First-principles data

WMo2 [P-1] (under biaxial strain of +3% in the (010) plane) was studied in HISS, where its average DOS within approximately ±0.2 eV of the Fermi level equals 0.361 states/eV per atom, its E_strain equals 46.63 meV per atom and its average in-plane stress (tensile positive) equals 15.43 GPa.

Within OFR2, YNiGe2 [R-3m] is found to have an average DOS within approximately ±0.2 eV of the Fermi level of 0.312 states/eV per atom and a Fermi-surface average of vF of 6.162 10⁵ m/s.

Within GGA-PBEsol, ordered Sn0.5Ge0.5 [P-3m1] (at 1 GPa) is found to have an average DOS within approximately ±0.2 eV of the Fermi level of 0.242 states/eV per atom, a Fermi-surface average of vF of 4.615 10⁵ m/s, a Drude ħω_p (rms average over x, y and z) of 2.765 eV, a free-carrier plasma energy in the ab plane of 3.053 eV, a bare c-axis plasma frequency ωp,c of 2.074 eV and a direction-averaged ρλ of 38.40 10⁻¹⁶ Ω m².

Within LDA, PtAu3 [C2/m] (under biaxial strain of +2.4% in the (001) plane) (remark: doubtful: the average over energy may be far from the value at the Fermi level itself, and can even change the other way) is found to have an average DOS within approximately ±0.2 eV of the Fermi level of 0.381 states/eV per atom.

SnPb2CGe2 [I-4m2] (+1.8% [001]/[110] shear strain) was studied in GGA-PBEsol, where its average DOS within approximately ±0.2 eV of the Fermi level equals 0.293 states/eV per atom, its E_strain equals 0.810 meV per atom and its shear stress equals 0.556 GPa.

Within LDA, ordered Ni2Ga0.5Al0.5Sn [Pmmm] is found to have an average DOS within approximately ±0.2 eV of the Fermi level of 0.303 states/eV per atom.

InAg2Sb [R-3m] was studied in r²SCAN, where its average DOS within approximately ±0.2 eV of the Fermi level equals 0.352 states/eV per atom and its Fermi-surface average of vF equals 8.794 10⁵ m/s.

Within HSE, SrIn4Bi2 [C2/m] (constrained to the BaIn4Bi2 lattice) is found to have an average DOS within approximately ±0.2 eV of the Fermi level of 0.434 states/eV per atom.

Pt2Cu3Al3 [P-62m] was studied in optB88-vdW, where its average DOS within approximately ±0.2 eV of the Fermi level equals 0.276 states/eV per atom.

A15 V3Ge [Pm-3n] (+3.6% [001]/[110] shear strain) was studied in revTPSS, where its average DOS within approximately ±0.2 eV of the Fermi level equals 1.433 states/eV per atom, its E_strain equals 1.935 meV per atom and its shear stress equals 1.774 GPa.

Within LDA, HfCuGe [P63/mmc] is found to have an average DOS within approximately ±0.2 eV of the Fermi level of 0.358 states/eV per atom.

Within rSCAN, Pt3Cu [Cmmm] is found to have an average DOS within approximately ±0.2 eV of the Fermi level of 0.798 states/eV per atom.

HfMo3C4 [Cmmm] was studied in HSE, where its average DOS within approximately ±0.2 eV of the Fermi level equals 0.417 states/eV per atom, its Hill-averaged shear modulus GH equals 207.1 GPa, its isotropic Young's modulus in the Voigt–Reuss–Hill (VRH) scheme equals 516.6 GPa, its ν_VRH equals 0.247, its longitudinal acoustic velocity (polycrystalline average) equals 7.823 km s⁻¹ and its transverse elastic wave velocity in the polycrystal equals 4.535 km s⁻¹.

Within LAK, RbCO3 [R-3c] (remark: doubtful: the average over energy may be far from the value at the Fermi level itself, and can even change the other way) is found to have an average DOS within approximately ±0.2 eV of the Fermi level of 1.101 states/eV per atom.

Within optB86b-vdW, Hf3CN2 [Immm] is found to have an average DOS within approximately ±0.2 eV of the Fermi level of 0.259 states/eV per atom.

Within LDA, Pd3In [Pm-3m] (+1% [001] uniaxial strain) is found to have an average DOS within approximately ±0.2 eV of the Fermi level of 0.808 states/eV per atom, a Fermi-surface average of vF of 3.600 10⁵ m/s, an E_strain of 0.310 meV per atom and a uniaxial tensile stress (negative in compression) of 0.688 GPa.

Within HSE, ordered ZrTiGe0.5Si0.5 [P4mm] is found to have an average DOS within approximately ±0.2 eV of the Fermi level of 0.665 states/eV per atom.

Within optB88-vdW, Ti2TaW3 [P3m1] is found to have an average DOS within approximately ±0.2 eV of the Fermi level of 1.103 states/eV per atom.

Within vdW-DF-C09, Cu3Zn2Al [Cmmm] is found to have an average DOS within approximately ±0.2 eV of the Fermi level of 0.194 states/eV per atom.

Within HSE, CaHfP [P4/nmm] is found to have an average DOS within approximately ±0.2 eV of the Fermi level of 0.218 states/eV per atom.

Within HSE, Ba2NiZn [R3m] is found to have an average DOS within approximately ±0.2 eV of the Fermi level of 0.632 states/eV per atom and a Fermi-surface average of vF of 3.615 10⁵ m/s.

Within HSE, Mg4YSc3Ir2 [Amm2] (under biaxial strain of -1.5% in the (010) plane) is found to have an average DOS within approximately ±0.2 eV of the Fermi level of 0.319 states/eV per atom, an E_strain of 2.252 meV per atom and an average in-plane stress (tensile positive) of -1.065 GPa.

InCu4Sn [F-43m] (constrained to the AgCu4Sn lattice) was studied in TPSS, where its average DOS within approximately ±0.2 eV of the Fermi level equals 0.234 states/eV per atom.

Co5Al4Pb [P4/mmm] was studied in PBEsol+SOC, where its average DOS within approximately ±0.2 eV of the Fermi level equals 0.571 states/eV per atom.

Within HSE, Ta2Mn2Ir3Rh [Fmmm] is found to have an average DOS within approximately ±0.2 eV of the Fermi level of 0.289 states/eV per atom, a spin polarization near EF of -69.50 % and a largest on-site spin moment of 4.127 μ_B.

VPd7 [I4/mmm] (+1% [110] uniaxial strain) was studied in r2SCAN+rVV10, where its average DOS within approximately ±0.2 eV of the Fermi level equals 0.895 states/eV per atom.

Within HISS, Mg2ScSn [P4/mmm] is found to have an average DOS within approximately ±0.2 eV of the Fermi level of 0.278 states/eV per atom, a Fermi-surface average of vF of 8.473 10⁵ m/s, a Hill-averaged shear modulus GH of 48.71 GPa, an isotropic Young's modulus in the Voigt–Reuss–Hill (VRH) scheme of 115.8 GPa, an elastic constant C11 of 119.8 GPa and an elastic constant C12 of 49.10 GPa.

RhPtAs [F-43m] was studied in HSE, where its average DOS within approximately ±0.2 eV of the Fermi level equals 0.457 states/eV per atom and its Fermi-surface average of vF equals 4.242 10⁵ m/s.

Within r²SCAN, In3Au4Sn [Im-3m] (on the lattice of Mg3Au4Sn) is found to have an average DOS within approximately ±0.2 eV of the Fermi level of 0.355 states/eV per atom.

Within HSE12s, Fe2CoNi3 [P2/m] (on the lattice of Fe2CoPt3) is found to have an average DOS within approximately ±0.2 eV of the Fermi level of 0.275 states/eV per atom, a spin polarization near EF of -16.11 % and a largest on-site spin moment of 3.565 μ_B.

ZnNi2In [Pmm2] (constrained to the ZnPt2In lattice) was studied in GGA-PBEsol, where its average DOS within approximately ±0.2 eV of the Fermi level equals 0.544 states/eV per atom and its Fermi-surface average of vF equals 5.279 10⁵ m/s.

Within SCAN, ZrMoC [P31m] (on the lattice of TiMoC) is found to have an average DOS within approximately ±0.2 eV of the Fermi level of 0.515 states/eV per atom.